First-principles data

Within HSE, a Pb atom occupying an In lattice site in Y6PtIn2 (P-62m, #189) (1 in every 6 substituted) is found to have a density of states within about 0.4 eV of the Fermi level of 0.965 states/eV per atom.
Within LAK, WGe2 (Cmcm, #63) is found to have a density of states within about 0.4 eV of the Fermi level of 0.334 states/eV per atom.
A neutral Ta-on-Pd antisite (site 3 of 4) in MgTa2Pd9 (P4/mmm) (24-atom cell) was studied in r²SCAN, where its density of states within about 0.4 eV of the Fermi level equals 0.370 states/eV per atom.
Within optB88-vdW, Cd substituting for Ni in FePt2Ni (P4/mmm) (12.5% Cd) is found to have a density of states within about 0.4 eV of the Fermi level of 1.007 states/eV per atom, a spin polarisation near the Fermi level of -54.27 %, a net spin moment of the cell of 36.15 μB and a largest spin moment on one atom of 3.105 μB.
Ti5CN4 (I4/mmm, #139) was studied in HISS, where its density of states within about 0.4 eV of the Fermi level equals 0.304 states/eV per atom.
Within r²SCAN, a neutral Co-on-Pt antisite (site 1 of 5) in VCoPt14 (P4/mmm) (32-atom cell) is found to have a density of states within about 0.4 eV of the Fermi level of 1.010 states/eV per atom, a spin polarisation near the Fermi level of 2.17 %, a net spin moment of the cell of 12.39 μB and a largest spin moment on one atom of 2.367 μB.
A P atom occupying a Se lattice site (next to 1 Ca and 3 Mo) in Chevrel phase CaMo6Se8 (1 in every 16 substituted) was studied in BLYP, where its density of states within about 0.4 eV of the Fermi level equals 0.437 states/eV per atom.
Within TASK, P substituting for Se (site 2 of 2) in Y4InSe3 (I4/mmm) (1 in 15) is found to have a density of states within about 0.4 eV of the Fermi level of 0.235 states/eV per atom.
Within HSE, Ge substituting for In (site 2 of 2) in IrIn8O8 (I4/mmm) (1 in 16) is found to have a density of states within about 0.4 eV of the Fermi level of 0.169 states/eV per atom, a spin polarisation near the Fermi level of -18.46 %, a net spin moment of the cell of 1 μB and a largest spin moment on one atom of 0.063 μB.
Au substituting for Cu in IrCoCuSi (F-43m) (1 in 8) was studied in HSE, where its density of states within about 0.4 eV of the Fermi level equals 0.283 states/eV per atom.
Within r2SCAN+D3(BJ)-ATM, a N atom occupying a S lattice site (4-fold site) in V3S4 (P63/m, #176) (1 in every 16 substituted) is found to have a density of states within about 0.4 eV of the Fermi level of 0.480 states/eV per atom.
Ni substituting for Fe (site 5 of 5) in Mn2Fe5Co (R3m) (20% Ni) was studied in optB88-vdW, where its density of states within about 0.4 eV of the Fermi level equals 1.633 states/eV per atom.